First-principles data

TiTaWMo [#6] / r²SCAN / EPC constant λ: 0.596 / electronic MFP λe (T = 300 K): 4.686 nm
Cs2NaInI4 [P2/m], +3% biaxial strain in the (001) plane / r²SCAN (remark: without LO-TO splitting) / top zone-centre optical mode: 100 cm⁻¹
CsMgZn3As3 [Pmm2] / r²SCANh / computed bandgap energy: 1.13 eV
TaRhRu [#194] / HSE (remark: without LO-TO splitting) / top zone-centre optical mode: 254 cm⁻¹
Pt3Ru3GeSi2 [P-62m] / TASK / density of electronic states g(E) within roughly 0.2 eV on either side of the Fermi level: 0.717 states/eV per atom
Ga3BN2P2 [P-4m2] / GGA-PBEsol / bulk elastic modulus: 146 GPa
PbGe [#44] / r²SCAN+SOC (remark: doubtful: it includes the strain energy of another functional's geometry) / formation energy from the elements: 0.19 eV/atom
Tl₃NbO₄ [#44], at 6 GPa / RS-DDH / computed bandgap energy: 2.85 eV
InGa₂B₂Bi₅ [#160] / PET-MAD-S 1.6 (machine-learned potential) / formation energy from the elements: 0.42 eV/atom
Be₃CdSeTe₃ [#160] / SevenNet-l3i5 (machine-learned potential) / mean atomic volume: 24.3 Å^3/atom
K₂Au₂Se₃S [#38] / r²SCAN / density: 5.663 g/cc / average nearest-neighbour interatomic distance: 2.682 angstrom / length of lattice vector a: 3.647 angstrom / b: 10.87 angstrom / c lattice constant: 10.97 angstrom / mean separation ⟨d⟩ between selenium and its 2 closest neighbors: 2.483 angstrom
2H-YCuO₂ [#194] / SevenNet-l3i5 (machine-learned potential) / formation energy from the elements: -2.38 eV/atom